First-principles data

When the (11-20) surface of BaIrNiZn [R3m] (8.5 Å film) is calculated with r2SCAN+rVV10, the density of states within about 0.2 eV of the Fermi energy is 0.707 states/eV per atom.
We ran LDA on SnC5Si2 [#82] and found that its directionally averaged hole effective mass (harmonic mean) is 0.457 m_e.
We ran PBEsol+D3 on InGa7AsP7 [Pm] (far pair) and found that its calculated largest gap near E_F is 1.173 eV and its calculated ε(lowest unoccupied) − ε(highest occupied) is 1.173 eV.
We ran HSE06 on ordered In0.25Al0.75P0.75As0.25(010) surface [#8] (7.9 Å thick) and found that its average distance from each atom to its closest neighbor is 2.372 angstrom, its film thickness t from the outermost nuclear positions is 6.537 angstrom and its shortest interatomic contact is 2.319 angstrom.
When Ga2Si2O7 [#14] is calculated with BEEF-vdW, the calculated minimum direct energy gap is 4.071 eV.
When Ca3Zn2Si4 [#12] is calculated with PET-OMat-S (machine-learned potential), the lowest Γ-point phonon frequency excluding acoustic modes (imaginary reported as negative) is 77.78 cm^-1.
We ran r2SCAN on the (100) surface of Hf2WGa2 [P4/mbm] (13.8 Å film) and found that its density of states within about 0.2 eV of the Fermi energy is 0.776 states/eV per atom.
We ran vdW-DF-cx on Hf2TiPtS8 [#10] (remark: doubtful: it includes the strain energy of another functional's geometry) and found that its enthalpy of formation is -1.29 eV atom⁻¹.
When a (110) film of Fe4Ge (about 9 Å thick, with Co for the outermost Fe) is calculated with r2SCAN, the calculated band gap is 0.00 eV.
When NiPt(11-20) surface [#156] (8.0 Å thick) is calculated with PET-OMat-S (machine-learned potential), the surface energy per unit area is 2.24 J/m^2.
When Cu8Sb(100) surface [#139] (7.8 Å thick) is calculated with r2SCAN+SOC, the surface energy per unit area is 1.36 J/m^2.
We ran r2SCAN on Ca2Pt2In(100) surface [#15] (19.3 Å thick) and found that its vacuum work function is 3.26 eV.
We ran LDA on iodine replacing tellurium (I_Te) in tetradymite Bi2Te2S (1 out of 14) and found that its calculated ε(lowest unoccupied) − ε(highest occupied) is 0.000 eV.
We ran r2SCAN on the (100) surface of RbAgInCl6 [C2] (6.9 Å film) and found that its average distance from each atom to its closest neighbor is 2.510 angstrom, its film thickness t from the outermost nuclear positions is 6.096 angstrom and its shortest interatomic contact is 2.362 angstrom.
When hafnium replacing niobium (Hf_Nb) (site 3 of 3) in Ti2Nb4N3 [#8] (1 out of 12) is calculated with PBEsol, the density of states within about 0.4 eV of the Fermi energy is 0.455 states/eV per atom.
We ran r2SCAN on Ag3Cu [#187] (remark: doubtful) and found that its density of states within about 0.4 eV of the Fermi energy is 0.296 states/eV per atom.
When Ba2PtZn2 [#12] is calculated with r2SCAN, the cell parameter a is 12.13 angstrom, the unit-cell parameter b is 4.369 angstrom and the c-axis length is 12.29 angstrom.
We ran optPBE-vdW on Ti2NbRu6Al3(10-10) surface [#164] (11.1 Å thick) and found that its vacuum work function is 4.38 eV.
When lead replacing scandium (Pb_Sc) (3-fold site) in Sc2Ge3S3Te3 [#160] (1 out of 6) is calculated with rVV10, the density of states within about 0.4 eV of the Fermi energy is 0.180 states/eV per atom.
We ran r2SCAN on a neutral vacancy on the iridium sublattice (V_Ir) in Mg4IrCu3 [#123] (vs. pure elements, 32 atoms/cell) and found that its E_form is 0.96 eV.
When sulfur replacing tellurium (S_Te) (next to 2 Mo and 1 W) in ordered W0.25Mo0.75Se1.5Te0.5 [#6] (1 out of 4) is calculated with r2SCAN+rVV10, the cell parameter a is 5.776 angstrom, the unit-cell parameter b is 3.338 angstrom, the c-axis length is 13.41 angstrom, the average of the 3 shortest interatomic distances from the doping site is 2.407 angstrom and the volumetric strain based on volume per atom is -2.083 %.
When Ca substituting for Sr in Sr2Au3Al6 [P31m] (1 in 6) is calculated with r2SCAN+rVV10, the density of states within about 0.4 eV of the Fermi energy is 0.382 states/eV per atom.
When TiNbCo6 [P-6m2] is calculated with AM05 (remark: doubtful: the average over energy may be far from the value at the Fermi level itself, and can even change the other way), the density of states within about 0.4 eV of the Fermi energy is 1.398 states/eV per atom.
When cadmium replacing iron (Cd_Fe) in L12 FePd3 [#221] (1 out of 8) is calculated with PBEsol, the substitutional energy is -0.79 eV.
We ran r2SCAN on a neutral vacancy on the rubidium sublattice (V_Rb) (10-fold site) in Rb3NiF7 [#127] (44 atoms per supercell) and found that its M_tot per cell is 1 μ_B and its highest spin moment of any atom is 0.295 μ_B.
When TiCoNi4Al4(010) surface [#8] (4.1 Å thick) is calculated with r2SCAN, the density of states within about 0.2 eV of the Fermi energy is 0.694 states/eV per atom.
We ran r2SCAN on antimony replacing tantalum (Sb_Ta) (13-fold site) in Ta2Se [#129] (doped with 25% antimony) (remark: doubtful: the average over energy may be far from the value at the Fermi level itself, and can even change the other way) and found that its density of states within about 0.4 eV of the Fermi energy is 0.520 states/eV per atom.
We ran r2SCAN on Mg2Ni4C(001) surface [#141] (11.2 Å thick) and found that its density of states within about 0.2 eV of the Fermi energy is 0.703 states/eV per atom.
We ran r2SCAN on Mg2Ag3PdAl4 [#1] and found that its V/N is 17.0 Å3/atom.
We ran r2SCAN on cadmium replacing silver (Cd_Ag) in MgAg2In [#225] (1 out of 16) (remark: doubtful) and found that its density of states within about 0.4 eV of the Fermi energy is 0.237 states/eV per atom.
When YRhAuAg [Pmmm] is calculated with r2SCAN+SOC (remark: doubtful), the density of states within about 0.4 eV of the Fermi energy is 0.193 states/eV per atom.
We ran HSE06 on Nb3MoCo8 [P3m1] and found that its density of states within about 0.4 eV of the Fermi energy is 0.492 states/eV per atom, its DOS spin polarization near E_F is -5.81 % and its highest spin moment of any atom is 2.220 μ_B.